Simulation summary

Crystal; Space group; Case; Functional; Magnetization M [μB/atom]
Ti3Au5; P4/mmm; (110) surface plane, slab thickness = 12.0 Å; PBEsol; 0.1
TiCoAl2; -; (11-20) film, about 8 Å thick (on the ordered crystal's own axes), with Cu for the outermost Al; PBEsol; 0.4